Simulation summary

crystal & symmetry & theory & mh* (harmonic average over directions) [mₑ] \\
\hline
Ca2MgPAs & Cmc21, No. 36 & HLE17 & 1.818 \\